Simulation summary

gas-phase ligand exchange between MoCl5 and AlI3 to form MoCl4I and AlClI2 / ωB97M-V//ωB97X-D3(BJ) (remark: not checked against measurements) / H(products) − H(reactants) at 298 K -19.6 kJ mol⁻¹ / ΔG of reaction at 100 °C and 1 bar -23.8 kJ mol⁻¹ / ΔG of reaction at 200 °C and 1 bar -24.9 kJ mol⁻¹ / ΔG of reaction at 300 °C and 1 bar -26.0 kJ mol⁻¹ / ΔG of reaction at 400 °C and 1 bar -27.1 kJ mol⁻¹
the gas-phase ion-pair formation e⁻ + HC3N → NCCC⁻ + H⁺ + e⁻, parent molecule: cyanoacetylene / PBE0-D3(BJ)//ωB97X-D3(BJ) (remark: not checked against measurements) / reaction threshold energy from thermochemistry at 0 K 15.04 eV
Zr2Si (dizirconium silicide) (I4/mcm), Zr excess of 0.2 at.% / r2SCAN + transition-state theory with r2SCAN vibrations (remark: this method missed its lab check on diffusion in compounds; a lower path may exist) / local Arrhenius slope −kB ∂ln D/∂(1/T) at 300 °C for net-transport, non-tracer D of whole formula units along c 2.22 eV / log10 Dc of whole formula units (Dc in cm²/s, net transport along c, not tracer) at 100 °C -33.9 / log10 Dc of whole formula units (Dc in cm²/s, net transport along c, not tracer) at 300 °C -23.3 / log10 Dc of whole formula units (Dc in cm²/s, net transport along c, not tracer) at 400 °C -20.4 / pre-exponential factor of the net-transport (non-tracer) diffusion coefficient of whole formula units along the c axis 0.0002 cm²/s / c-axis activation volume for net diffusive transport of whole formula units (not tracer diffusion) 0.36 atomic volumes
polar orthorhombic Hf0.5Zr0.5O2 (space group Pca2_1) with 6.25% of the cations replaced by Sc and 3.12% of the anions replaced by F, fully relaxed at zero stress, one Hf15Zr15Sc2O62F2 special quasirandom structure, uniform switching path that exchanges the polar and spacer layers / GGA-PBEsol (remark: not checked against measurements) / ΔE(reversed − initial), same dopant site occupancy 34.9 meV per formula unit / c-axis spontaneous polarization, half the polarization change on switching 52.2 μC/cm2
reduced-density amorphous InGaZnO4 (ρ = 4.75 g cm⁻³), Zn atom (neighbours O at 1.86, 1.89 and 1.90 Å; nearest metal Ga at 2.96 Å), pristine structure from quench run 2 / r2SCAN meta-GGA (remark: not checked against measurements; a learned potential made the glass) / initial-state Zn 1s core-level binding energy shift relative to the Zn average in the defect-free film 0.74 eV
non-polar orthorhombic (Pbcn) HfO2 with Ti on 6.25% of the cation sites, clamped to the polar phase's (001) plane at -1% biaxial strain, in its own lowest orientation, one quasi-random Hf30Ti2O64 cell / r2SCAN meta-GGA (remark: not checked against measurements) / calculated VBM–CBM gap (counting any defect levels) 3.87 eV
isolated system of two neutral titanium atoms, lowest electronic state found, unrestricted calculation / scalar-relativistic r2SCAN / spin-squared expectation value ⟨S²⟩ at 1.8 Å 2.01
gaseous RhBr3, name: rhodium tribromide / binary-encounter-Bethe (BEB) theory on Hartree-Fock orbitals with an ωB97M-V threshold (remark: not checked against measurements; Hartree-Fock's electronic state may differ from DFT's; a ground state's spin is unsure) / maximum total EI cross section 16.9 Å² / electron energy at the ionization cross section maximum 64 eV
bare Cu(111), C atom (bonded to H, 2 C and Mg; one of 4 alike) of intact adsorbed MgCp2, coverage 1.14 per nm² / r2SCAN on r2SCAN+rVV10 geometries (remark: partly dissociated, with a bond stretched by over 18%; at best metastable, as a reacted form is lower) / C Bader charge (ground state) -0.21 e / Bader charge on C in the core-hole state, including the charge of the hole -1.33 e / adsorbate's uptake of Bader electrons in response to core ionisation (overstates the charge transfer) 0.58
(CH3)3CNH adsorbed on N/Ti-terminated TiN(100) / r2SCAN+rVV10//rev-vdW-DF2 (remark: the same calculation in rev-vdW-DF2 missed its lab check) / formation energy taking CH4(g), NH3(g) and H2(g) as reference states 2.15 eV
a-InGaZnO (In:Ga:Zn = 2:1:2), Ga atom (neighbours O at 1.85, 1.89 and 1.94 Å; H at 1.54 Å; nearest metal Ga at 2.99 Å; 1.54 Å from the defect) at an O vacancy holding one H (charge +1; as H on metal; the missing O was bonded to 1 In and 2 Ga; nearest metals Ga at 2.1 Å, Ga at 2.4 Å, In at 2.7 Å, Zn at 3.2 Å and Zn at 3.2 Å) / r2SCAN ΔSCF (remark: not checked against measurements; a learned potential made the glass; without the cell's charged background, about 0.2 eV higher per unit of positive charge) / Ga 2p core-level shift (CLS) from the mean Ga binding energy in the pristine film 0.16 eV
a-InGaZnO (In:Ga:Zn = 1:1:4), Ga atom (bonded to 4 O; 3.43 Å from the defect) at an O vacancy holding two H (charge +2; as one H on metal and a hydroxyl; the missing O was bonded to 2 Ga and 1 Zn; nearest metals Ga at 1.8 Å, Zn at 1.9 Å, Ga at 2.0 Å, Ga at 3.2 Å and Ga at 3.4 Å) / HSE06 on r2SCAN geometries (remark: such values missed their lab check; a learned potential made the glass) / ⁷¹Ga quadrupolar coupling constant C_Q 35.1 MHz